Simulation summary

r²SCAN gives Fe2P-type Pt₂Ge (spin polarisation off) a ρ of 16.55 g cm⁻³, a cohesive energy (E_coh) of 5.42 eV per atom and a N(EF) of 0.192 per eV per atom. r²SCAN gives YZn2 [Fd-3m] a ρ of 6.47 g cm⁻³, a cohesive energy (E_coh) of 2.74 eV per atom and a N(EF) of 0.518 per eV per atom. r2SCAN+rVV10 predicts that Pa(OH)₅·H₂O [Cm, #8] has a ρ of 4.69 g cm⁻³, an energy relative to the most stable decomposition products of 58 meV/atom and a cohesive energy (E_coh) of 4.57 eV per atom. r2SCAN+rVV10 gives HgCd₃Zn₂Te₂Se₄ [P4̄m2, #115] a ρ of 6.07 g cm⁻³, an energy relative to the most stable decomposition products of 35 meV/atom and a cohesive energy (E_coh) of 2.59 eV per atom. r²SCAN predicts that Zr₇WB₁₆ [P6/mmm, #191] has a ρ of 6.85 g cm⁻³, an energy relative to the most stable decomposition products of 40 meV/atom, a cohesive energy (E_coh) of 7.06 eV per atom and a N(EF) of 0.14 per eV per atom. r2SCAN+rVV10 predicts that In4As3P [Pmm2] has a ρ of 5.41 g cm⁻³, an energy relative to the most stable decomposition products of 2 meV/atom and a cohesive energy (E_coh) of 3.27 eV per atom. r2SCAN+rVV10 predicts that Rb15Ga(BF4)Br12Cl3 [R3m] has a ρ of 3.31 g cm⁻³, an energy relative to the most stable decomposition products of 34 meV/atom and a cohesive energy (E_coh) of 3.46 eV per atom. r2SCAN+rVV10 gives LaSe₂ [P2₁/c, #14] a ρ of 6.33 g cm⁻³, an energy relative to the most stable decomposition products of -11 meV/atom and a cohesive energy (E_coh) of 5.25 eV per atom. r²SCAN gives Ca₇Ti₆Al₅ [P4̄m2, #115] a ρ of 2.39 g cm⁻³, an energy relative to the most stable decomposition products of 55 meV/atom, a cohesive energy (E_coh) of 3.57 eV per atom and a N(EF) of 0.69 per eV per atom. r2SCAN+D4 predicts that Ga₂GeSe₄ [P3̄m1, #164] has a ρ of 5.06 g cm⁻³. r²SCAN gives HfAs₂O₇ [P2₁/c, #14] a ρ of 4.68 g cm⁻³, an energy relative to the most stable decomposition products of -34 meV/atom and a cohesive energy (E_coh) of 5.28 eV per atom. r2SCAN+rVV10 gives SrBeSi2S6 [I4/mcm] a ρ of 2.55 g cm⁻³, an energy relative to the most stable decomposition products of 10 meV/atom and a cohesive energy (E_coh) of 4.62 eV per atom. r²SCAN predicts that K2TlIn9Ga6O24 [C2/m] has a ρ of 6.73 g cm⁻³ and a cohesive energy (E_coh) of 4.49 eV per atom. r²SCAN predicts that Bi₂GeTeO₈ [P1̄, #2] has a ρ of 8.42 g cm⁻³, an energy relative to the most stable decomposition products of 23 meV/atom and a cohesive energy (E_coh) of 4.17 eV per atom. r2SCANh gives SrLa₃Cr₂Ru₂O₁₂ [P1, #1] a ρ of 6.92 g cm⁻³ and an energy relative to the most stable decomposition products of 12 meV/atom. r2SCAN+rVV10 predicts that KLaCu2Sb2S6 [Pmn21] has a ρ of 4.42 g cm⁻³, an energy relative to the most stable decomposition products of 6 meV/atom and a cohesive energy (E_coh) of 4.09 eV per atom. r²SCAN gives Mg₃Zn₁₅Ge₂F₄₀ [P1, #1] a ρ of 4.62 g cm⁻³, an energy relative to the most stable decomposition products of 41 meV/atom and a cohesive energy (E_coh) of 3.87 eV per atom. r²SCAN gives Li₁₈Zr₉AsN₁₇ [P3m1, #156] a ρ of 4.39 g cm⁻³, an energy relative to the most stable decomposition products of 79 meV/atom and a cohesive energy (E_coh) of 4.88 eV per atom. r2SCAN+D4 gives Sb9Te [P-3m1] a ρ of 6.54 g cm⁻³ and a N(EF) of 0.211 per eV per atom. r²SCAN gives Na₂B₅C₂N₃ [C2/c, #15] a ρ of 2.11 g cm⁻³, an energy relative to the most stable decomposition products of -4 meV/atom and a cohesive energy (E_coh) of 6.02 eV per atom. r²SCAN gives TiCr₂ [I4/mmm, #139] a ρ of 5.91 g cm⁻³, an energy relative to the most stable decomposition products of 73 meV/atom, a cohesive energy (E_coh) of 3.80 eV per atom and a N(EF) of 0.69 per eV per atom. GGA-PBEsol predicts that Ti₅Pd₂₅Te₈ [I4/m, #87] has a ρ of 8.83 g cm⁻³, an energy relative to the most stable decomposition products of 68 meV/atom and a N(EF) of 0.41 per eV per atom. r²SCAN gives CoRh₂Zn [P4/mmm, #123] a ρ of 10.39 g cm⁻³, an energy relative to the most stable decomposition products of 16 meV/atom, a cohesive energy (E_coh) of 4.49 eV per atom and a N(EF) of 0.62 per eV per atom. r2SCAN+rVV10 predicts that W₃MoS₈ [P6̄m2, #187] has a ρ of 6.91 g cm⁻³, an energy relative to the most stable decomposition products of 0 meV/atom and a cohesive energy (E_coh) of 5.59 eV per atom.